Calculated properties

We ran DFT-r2SCAN on Ni4P2Zr (P42/mnm) and found that its calculated band gap is 0.00 eV. When the (100) surface of FeAsO4 (Pmn21) (11.6 Å film) is calculated with DFT-r2SCAN (remark: not the ground state), the surface energy is 0.69 J/m². We ran DFT-r2SCAN on the point defect Ti_Hf in Hf4Mn (I4/m) (1-in-20 replacement) and found that its lattice constant a is 7.767 Å, its lattice constant c is 3.226 Å, its mean distance from the doped site to its 12 nearest neighbours is 3.019 Å and its change in volume per atom is -1.190 %. We ran DFT-HSE06 on B2CS (I-42d) and found that its calculated widest gap near the Fermi level is 2.232 eV and its calculated gap between filled and empty levels is 2.232 eV. When HfIn2Ir2PdTi2Zn (Amm2) is calculated with DFT-PBEsol, the volume is 16.7 Å³ per atom. We ran MACE-MPA-0 (machine-learned potential) on LiMgLa2Rh2Si4 (C222) and found that its bulk modulus is 95 GPa. We ran r2SCAN+D3(BJ)-ATM+SOC on Cl substituting for P (site 2 of 7) in TaNbMo5P7 (P3m1) (1 in 21) and found that its density of states within about 0.4 eV of the Fermi level is 0.442 states/eV per atom. We ran DFT-PBEsol on the (11-20) surface of NaAcPo2 (R-3m) (4.8 Å film) and found that its surface energy is 0.45 J/m². When a neutral C interstitial in Ge7Si5C2 (R3m) (42-atom cell, from the pure elements) is calculated with SevenNet-l3i5 (machine-learned potential), the formation energy is 0.48 eV. We ran DFT-PBEsol on Ag3Al6TaTi2 (I4mm) and found that its density of states within about 0.4 eV of the Fermi level is 0.637 states/eV per atom. We ran DFT-r2SCAN on MgScSe2 (P-3m1) and found that its density of states within about 0.4 eV of the Fermi level is 0.342 states/eV per atom. We ran HISS+SOC on a CdMgTe3Zn(010) slab (Cm) (thickness t = 6.7 Å) and found that its ionization potential is 5.99 eV. When a neutral Pd-on-In antisite (next to 5 In and 6 Pd) in PdIn (C2/m) (30-atom cell, In-rich) is calculated with DFT-PBEsol, the formation energy is 2.07 eV. We ran DFT-r2SCAN on Ag7AuGe2Sb (Cm) and found that its density of states within about 0.4 eV of the Fermi level is 0.307 states/eV per atom, its shear modulus (Hill average) is 15.48 GPa, its Young's modulus (Hill average) is 43.98 GPa, its Poisson's ratio (Hill average) is 0.420, its longitudinal speed of sound in a polycrystal is 3.338 km/s and its transverse speed of sound in a polycrystal is 1.239 km/s. We ran rev-vdW-DF2 on the point defect As_Te (site 1 of 2) in BaCu2Te2 (Pnma) (1-in-16 replacement) and found that its calculated widest gap near the Fermi level is 0.476 eV and its calculated gap between filled and empty levels is 0.000 eV. When a MoPd2(100) slab (Cmcm) (thickness t = 4.1 Å) is calculated with vdW-DF3-opt1, the work function is 5.46 eV. When an AlAsGaSb(11-20) slab (R3m) (thickness t = 6.3 Å) is calculated with r2SCAN+D4, the surface energy is 0.77 J/m². We ran DFT-PBEsol on a neutral Mn vacancy in Mg2MnSe3 (Cm) (30-atom cell) (remark: not the ground state; doubtful: it relaxed to a cell whose proportions differ from the given one's by over 8%) and found that its net spin moment of the cell is 18 μB and its largest spin moment on one atom is 3.994 μB. We ran DFT-PBEsol on the point defect As_Se in AuS2ScSeSn (Cmcm) (1-in-6 replacement) (remark: doubtful) and found that its net spin moment of the cell is 0.159 μB and its largest spin moment on one atom is 0.030 μB. When CoPSc (Pnma) is calculated with DFT (LDA), the density of states within about 0.4 eV of the Fermi level is 0.708 states/eV per atom. We ran DFT-HSE06 on an As2CaCu2(100) slab (P4/nmm) (thickness t = 8.2 Å) and found that its calculated band gap is 0.00 eV. When an Al3PtRhRu(010) slab (Amm2) (thickness t = 6.2 Å) is calculated with HSEsol (remark: doubtful: it includes the strain energy of another functional's geometry), the surface energy is 2.44 J/m². We ran DFT (LDA) on the point defect As_Se in H2ILiSe (Pmma) (1-in-8 replacement) (remark: doubtful: it includes the strain energy of another functional's geometry) and found that its substitution energy is 1.72 eV. We ran DFT-r2SCAN on LaTaO4 (I41/a) and found that its formation energy is -3.55 eV per atom. When Al2Y8Zn (C2/m) is calculated with MS-PBEl (remark: doubtful: it includes the strain energy of another functional's geometry), the formation energy is -0.20 eV per atom. We ran r2SCAN+SOC on Ga5La4Y (P4/mmm) and found that its volume is 25.9 Å³ per atom. When an AgNbRb2Se4(100) slab (Fddd) (thickness t = 6.0 Å) is calculated with DFT-PBEsol, the electron affinity is 3.75 eV. We ran DFT-PBEsol on an Ag4CoSc5(101) slab (P4/mmm) (thickness t = 9.6 Å) and found that its work function is 3.59 eV. When Au substituting for Mo in A15 Mo3Sn (Pm-3n) (1 in 24) is calculated with DFT-HSE06, the density of states within about 0.4 eV of the Fermi level is 0.464 states/eV per atom. We ran DFT-r2SCAN on the point defect V_Ga^{0} in AuGa2Zr (P4/mmm) (32-atom supercell) and found that its density of states within about 0.4 eV of the Fermi level is 0.419 states/eV per atom. We ran SevenNet-l3i5 (machine-learned potential) on Ir5MnV4 (P4/mmm) and found that its bulk modulus is 281 GPa. We ran DFT (LDA) on a (100) film of BaPdSn3 (thickness ≈ 10 Å, Pt substituted for the outermost Pd) and found that its work function is 4.02 eV.